DFT results

compound  symmetry  case  theory  largest local spin magnetic moment μ_spin [μ_B]
CrSbS3 (chromium antimony trisulfide)  Pnma  (001) surface plane, t_film = 18.8 Å  HSE06  3.010